DFT results

Crystal  Symmetry  Functional  Result  measured
lanthanum yttrium oxide  P3m1  r2SCAN meta-GGA  density 6.112 g/cm³; mean distance to the nearest neighbour 2.329 Å; lattice constant a 3.801 Å; lattice constant c 5.990 Å; mean distance from the Y site to its 4 nearest neighbours 2.237 Å  -
Pb2Rh2O5  P4/mmm  DFT (PBEsol)  density 9.596 g/cm³; mean distance to the nearest neighbour 2.135 Å; lattice constant a 5.539 Å; lattice constant c 3.949 Å; mean distance from the Rh site to its first shell of neighbours 1.962 Å  -
wurtzite mercuric selenide  -  DFT (PBEsol)  density 7.990 g/cm³; mean distance to the nearest neighbour 2.660 Å; lattice constant a 4.346 Å; lattice constant c 7.105 Å; mean distance from the Se site to its 4 nearest neighbours 2.662 Å  HgSe (sphalerite, F-43m): density 8.25 g/cm³
Pb3SnTi2O9  P4/mmm  DFT (PBE)  density 8.342 g/cm³; mean distance to the nearest neighbour 2.148 Å; lattice constant a 4.029 Å; lattice constant c 12.02 Å; mean distance from the Sn site to its 6 nearest neighbours 2.045 Å  -
Si2GeP4  P21/m  DFT (PBE)  density 2.660 g/cm³; mean distance to the nearest neighbour 2.272 Å; lattice constant a 9.788 Å; lattice constant b 3.727 Å; lattice constant c 9.931 Å; β of the conventional cell 119.5 °  -
TiNbAl2  Pmmm  DFT (PBEsol)  density 5.039 g/cm³; mean distance to the nearest neighbour 2.790 Å; lattice constant a 2.817 Å; lattice constant b 4.064 Å; lattice constant c 5.607 Å; mean distance from the Nb site to its 12 nearest neighbours 2.836 Å  -
Al5InN6  P4/mmm  DFT (PBEsol)  density 5.037 g/cm³; mean distance to the nearest neighbour 1.996 Å; lattice constant a 2.965 Å; lattice constant c 12.52 Å; mean distance from the Al site to its 6 nearest neighbours 2.078 Å  -
CuPt-type In0.5Ga0.5As  -  DFT (PBEsol)  density 5.455 g/cm³; mean distance to the nearest neighbour 2.500 Å; lattice constant a 4.155 Å; lattice constant c 20.43 Å; shortest distance from Ga to another atom 2.448 Å  -